Computed values

Within r2SCAN, interstitial H in amorphous In-Ga oxide (In:Ga = 1:2) (charge -1, as a hydroxyl whose O is bonded to Ga at 1.88 Å, Ga at 1.88 Å, with the next O 1.82 Å from H) (remark: a learned potential made the glass; this method's wavenumbers just missed their lab check) is found to have a harmonic wavenumber of the O–H stretching mode of 3439 1/cm, an O–H distance of 0.977 Å and a Bader charge of H of 0.61 e.
The reaction Sr-O + H2O → Sr-OH + H-O of one molecule with one Sr-O bond in non-crystalline SrTiO₃ (one 2.63 Å bond, chosen for its low-lying saddle point, between the attacked Sr (bonded to 7 O) and the leaving O (bonded to 1 Ti and 3 Sr, at 90°, 118° and 145° to the bond)) was studied in r2SCAN+rVV10 (remark: a learned potential made the glass; other bonds change too), where its zero-point shift in the energy of the molecular precursor state at the bond (free gas and empty glass as reference) equals 0.09 eV.